First-principles data

According to HSE06 hybrid DFT, LuSc₂CuO₆ (P1̄, no. 2) has a ΔE_mix vs. P1̄ Lu₃CuO₆ and P1̄ Sc₃CuO₆ of 31.10 meV/atom.